| crystal | system | theory | remark | ionization energy [eV] |
|---|---|---|---|---|
| In2SbBr | nanosheet, fixed In2SbCl cell | RPBE | - | 4.40 |
| Bi5SbTe9 | nanosheet, in-plane εxx = εyy = +0.5% | DFT (LDA) | - | 5.49 |
| Sn2PtSSe5 | nanosheet, in-plane εxx = εyy = +4.5% | DFT (r2SCAN) | doubtful | 6.36 |
| WSeTe | nanosheet | DFT-PBEsol | doubtful | 5.34 |
| SnO | nanosheet | DFT (r2SCAN) | - | 5.81 |
| Sn3S5Se | nanosheet | hybrid DFT (HSE06) | doubtful | 6.89 |
| CdI2 | sheet | HSE06@PBE | - | 6.95 |
| TiSTe | nanosheet, uniaxial Δa/a0 = +3%, with a the shortest lattice vector | BLYP | doubtful | 4.69 |
| Hf2TiSe6 | nanosheet | DFT (r2SCAN) | - | 5.52 |
| ZrTiSn2S8 | sheet, +4% biaxial strain in its plane | DFT-PBE | - | 6.63 |
| BiInSb2Te6 | nanosheet, in-plane εxx = εyy = +1.2% | DFT-PBEsol | doubtful | 5.07 |
| InSe | nanosheet | rSCAN | - | 5.70 |
| BaSn3O4 | nanosheet, fixed PbSn3O4 cell | DFT-PBEsol | doubtful | 3.07 |
| InS | nanosheet | HSE06@PBE | - | 6.92 |
| InSb3Se2Te4 | nanosheet | DFT-PBE | doubtful | 4.94 |
| ZrSnS4 | nanosheet, ΔL/L0 = +2.4% along the in-plane direction orthogonal to a shortest lattice vector, other dimensions clamped | DFT (r2SCAN) | - | 6.93 |
| MoW2Te6 | nanosheet | LDA+SOC | - | 4.79 |
| As | nanosheet | DFT (r2SCAN) | doubtful: it relaxed to a cell whose proportions differ from the given one's by over 8% | 4.96 |
| ordered TiSeTe0.25S0.75 | nanosheet | hybrid DFT (HSE06) | doubtful | 5.33 |
| MgPb2O3 | nanosheet | PBE0@PBE | - | 5.79 |
| PbI2 | nanosheet | revPBE | - | 6.31 |
| BiSb5Se9 | sheet, +1.6% uniaxial strain in its plane, at right angles to a shortest lattice vector | WC | doubtful: the k-points may have missed a band edge, or a crossing of bands | 5.49 |
| TlBr | sheet, +1.6% biaxial strain in its plane | DFT (LDA) | - | 5.53 |
| GeI2 | nanosheet | DFT-PBE | - | 6.02 |